Calculated properties

We ran vdW-DF on Ba-site Pb (site 1 of 2) in barium hafnium titanium oxide Ba<sub>3</sub>HfTi<sub>2</sub>O<sub>9</sub> (Pmm2) (1 of 6 replaced) (remark: doubtful: it includes the strain energy of another functional's geometry) and found that its energy of substitution is 4.46 eV.
We ran LDA on N substituting for C (next to 3 Si) in GeSiC2 (P3m1) (1 in 18) and found that its energy of substitution is -0.68 eV.
We ran LDA on Mg substituting for In in CuPt-ordered InAlP2 (R3m) (1 in 7) (remark: doubtful: it includes the strain energy of another functional's geometry) and found that its energy of substitution is 0.32 eV.
When C substituting for N (next to 1 Cr and 5 Ti) in Ti3CrN4 (P4/mmm) (1 in 16) is calculated with PBEsol, the energy of substitution is 1.78 eV.
We ran PBE on Se-site Bi in cubic PdSe<sub>2</sub> (1 of 16 replaced) (remark: doubtful: it includes the strain energy of another functional's geometry) and found that its energy of substitution is -0.09 eV.
When Ga-site Si (next to 1 In and 3 Se) in In<sub>2</sub>Ga<sub>2</sub>SSe<sub>3</sub> (P3m1) ((0001) biaxial strain ε<sub>∥</sub> = +1% (ordered-cell indexing), 1 of 8 sublattice sites) is calculated with LDA (remark: doubtful: it includes the strain energy of another functional's geometry), the energy of substitution is 1.54 eV.
When Ga-site Sn in lutetium gallium aluminum oxide LuGaAl<sub>2</sub>O<sub>6</sub> (R3) (1 of 4 replaced) is calculated with SevenNet-l3i5 (machine-learned potential), the energy of substitution is 2.32 eV.
We ran LDA on In-site Mg in indium gallium arsenide InGa<sub>3</sub>As<sub>4</sub> (P-43m) (1 of 4 replaced) (remark: doubtful: it includes the strain energy of another functional's geometry) and found that its energy of substitution is -0.03 eV.